Computed values

Calculations on Bi2OS2 (P4/nmm) with DFT-r2SCAN yield a bulk modulus of 65 GPa.
With r²SCANh, we obtain for CsRbLuGaO4 (I-4) a formation energy of -2.42 eV/atom.